Calculated properties

formula & case & method & remark & mean ICOHP of the intact back bonds to As before the modification (surface In bonded to 1 Cl of the added atoms) [eV] & mean ICOHP of the intact back bonds to As after the modification (surface In bonded to 1 Cl of the added atoms) [eV] \\
\hline
Cl-covered In₀.₅Ga₀.₅As(110) at a coverage of 4.1 Cl atoms/nm², starting from the clean surface & surface area of 1.46 nm² per cell & r2SCAN+rVV10 & a rebuilt layer, which a real surface needn't reach; from a provisional projection; the alloy is an ordered stand-in & -4.43 & -4.39 \\